DFT results

According to HSE06, a vacant C site near the SiO₂/4H-SiC interface, SiO₂ on both polar faces (C-terminated (000-1) 4H-SiC/SiO₂ interface 2, site 5.8 Å from it on the 4H-SiC side, bonded to 4 Si) (remark: one site in one model; a metastable level; this method missed its lab check) has a thermodynamic charge-state transition energy (0/-1) measured from the valence band top of 4H-SiC of 2.73 eV, a (0/-1) level below EC of 4H-SiC of 0.41 eV, a defect level (0/-1) above EV of a-SiO₂ of 5.17 eV, a (0/-1) charge transition level below the CBM of amorphous SiO₂ of 2.30 eV, a thermodynamic charge-state transition energy (-1/-2) measured from the valence band top of 4H-SiC of 2.66 eV and a (-1/-2) level below EC of 4H-SiC of 0.47 eV.